| Formula | Space group | Theory | Density of states effective mass for electrons [m0] | Electron effective density of states (Nc) at 300 K [cm^-3] | Energy difference from the first conduction band to the next with the same spin [eV] | Valence-band hole effective mass [m0] | Valence-band density-of-states effective mass [m0] | VB effective density of states at 300 K [cm^-3] |
|---|---|---|---|---|---|---|---|---|
| Rb2UTaS6 | No. 166 | r²SCAN+rVV10 | 4.3 | 2.2e+20 | 0.25 | 0.99 | 0.94 | 2.3e+19 |